DFT results

r²SCAN gives a (110) slab of Sc₅Pd₄Al (P4/mmm) (9.3 Å film) a surface energy of 1.29 J m-2.
r²SCAN+rVV10+SOC gives the (110) surface of La6Co2N (C2/m) (7.5 Å film) (remark: doubtful: it includes the strain energy of another functional's geometry) a surface energy of 0.73 J m-2.
PET-MAD-S 1.6 (machine-learned potential) gives a (110) slab of TiNbMo₂ (Fm3̄m) (4.5 Å film) a surface energy of 2.51 J m-2.
GGA-PBEsol predicts that a (100) slab of ZnAlNO (Pca2₁) (11.0 Å film) has a surface energy of 1.63 J m-2.
DFT-LDA gives a (112̄0) slab of MgHgI₂ (R3̄m) (8.2 Å film) (remark: doubtful: it includes the strain energy of another functional's geometry) a surface energy of 0.17 J m-2.
Experimentally, Y2O3 (monoclinic, C2/m) has a mean surface energy of 2.78 J/m² (surface enthalpy). HISS gives a (001) slab of B-type Y₂O₃ (22.5 Å film) (remark: doubtful: it includes the strain energy of another functional's geometry) a surface energy of 2.54 J m-2.
MACE-MPA-0 (machine-learned potential) gives a (110) slab of TiTaNbRh (F4̄3m) (8.9 Å film) a surface energy of 2.19 J m-2.
HSE gives the (100) surface of K2CdSnS4 (I-4) (14.5 Å film) a surface energy of 0.22 J m-2.
HSE predicts that a (100) slab of ZrPd₇As₂ (I4/mmm) (6.1 Å film) (remark: doubtful: it includes the strain energy of another functional's geometry) has a surface energy of 1.25 J m-2.
PET-OMat-S (machine-learned potential) predicts that a (100) slab of Ag₂CuSn (Pmmn) (9.2 Å film) has a surface energy of 0.65 J m-2.
r²SCAN predicts that a (112̄0) slab of CoPdNi₂ (R3m) (6.4 Å film) has a surface energy of 2.00 J m-2.
GGA-PBEsol predicts that a (100) slab of Ag₄Zn₅ (I4/mmm) (8.2 Å film) has a surface energy of 1.15 J m-2.
HSE gives a (101̄1) slab of V₄Cr₂Mn₃ (P3̄m1) (12.6 Å film) (remark: doubtful: it includes the strain energy of another functional's geometry) a surface energy of 3.47 J m-2.
WC predicts that a (110) slab of Ba₃Cu₂Si₄ (C2/m) (7.7 Å film) (remark: doubtful: it includes the strain energy of another functional's geometry) has a surface energy of 0.78 J m-2.
HSE gives a (100) slab of Nb₂TiVO₈ (Cmmm) (9.9 Å film) (remark: doubtful: it includes the strain energy of another functional's geometry) a surface energy of 1.15 J m-2.
r²SCAN gives a (001) slab of YZr₅Zn₆ (Immm) (14.1 Å film) a surface energy of 1.80 J m-2.